Simulation summary

r²SCAN gives an In atom (bonded to 6 O; 3.70 Å from the defect) at an O vacancy holding two H (charge +2; as one H on metal and a hydroxyl; the missing O was bonded to 2 In and 1 Ga; nearest metals Ga at 1.9 Å, In at 2.0 Å, In at 2.3 Å, Ga at 3.3 Å and Zn at 3.6 Å) in melt-quenched amorphous InGaZnO$_{4}$ (quench rate 3 K/ps) (remark: such values missed their lab check, which had only other elements; a learned potential made the glass; the sign means little, as η is near 1) a nuclear quadrupole interaction constant C_Q(¹¹⁵In) of 238 MHz and an asymmetry parameter η of the electric field gradient tensor of 0.99.